First-principles data

Compound  Case  Theory  ⁶⁹Ga quadrupolar coupling constant CQ [MHz]  EFG asymmetry parameter η  Atomic spin population (Voronoi partitioning) [electrons]  PAW-sphere s spin population of the atom [electrons]  Spin-up minus spin-down p occupation in the atom's PAW sphere [electrons]  d-orbital spin population in the atom's PAW sphere [electrons]
hexagonal GaN  Ga monovacancy neighboring Sn at the Ga position, charge 0, spin 1, about Cs symmetry, nucleus: Ga with 4 N at 1.92 to 1.95 Å, 1.93 Å from the atom with the most spin, mean of 2 alike  HSE06  10.4  0.88  -0.002  -0.006  -0.011  0.010